compound, symmetry, system, method, ionization energy [eV]
(1 1 1)-oriented cubic K2Po surface, "Fm-3m, #225", 14.3 Å thick film, DFT (PBEsol), 3.6
(0 0 1)-oriented orthorhombic K2MgH3F surface, "Immm, #71", 13.3 Å thick film, HSE06 hybrid DFT, 4.2
(0 0 1)-oriented monoclinic AgBS2 surface, "C2/c, #15", 4.6 Å thick film, r2SCAN meta-GGA, 6.3
(0 0 1)-oriented orthorhombic LaCrS3 surface, "Pnma, #62", 19.4 Å thick film, HSE06 hybrid DFT, 5.0